First-principles data

DFT (LDA) run on Al2SeS (space group R3m, no. 160) finished: hole effective mass (harmonic mean over directions) = 0.460 m0
DFT-HSE06 run on In2B2As3P (space group Fmm2) finished: calculated band gap = 0.50 eV
DFT-r2SCAN run on Nb5Ni2 (space group I4/mmm, no. 139), at 4 GPa finished: lattice parameter along the a axis = 3.203 Å, c lattice constant = 21.29 Å, density = 8.848 g/cc, mean nearest-neighbor separation = 2.681 Å, shortest Ni–X distance (X in the first shell) = 2.590 Å, longest Ni–X distance (X = first-shell neighbor) = 2.619 Å
DFT-r2SCAN run on Pd2In3Bi (space group Fmm2) finished: DOS near EF (about ±0.2 eV) = 0.364 states/eV per atom, Hill shear modulus = 32.24 GPa, VRH-averaged elastic modulus E = 86.02 GPa, Poisson's ratio (Voigt–Reuss–Hill average) = 0.334, polycrystalline longitudinal sound velocity = 3.605 km s⁻¹, aggregate shear-wave velocity VS = 1.800 km s⁻¹